DFT results

r2SCAN predicts that Au_Rh in cubic GaRhV6 (space group Pm-3) (1 in 4) has a ΔE_sub of 1.15 eV.

PET-OMat-S (machine-learned potential) gives Mo_V in CsCl-type RuV (1 in 16) a ΔE_sub of 0.78 eV.